Computed values

tetragonal BeCdSi₂N₄ [I-4, tetragonal] was studied in HSE, where its calculated band gap equals 4.45 eV.
monoclinic Ni₂Te₃O₈ [C2/c, monoclinic] was studied in r2SCAN+U, where its volume equals 14.2 Å³/atom.
Within r²SCAN, alpha-germanium nitride is found to have an electron effective mass of 0.27 m_e.
Within r²SCAN, orthorhombic NiY₃ [Pnma, orthorhombic] is found to have an energy of the cheapest swap of two unlike atoms of 4.28 eV.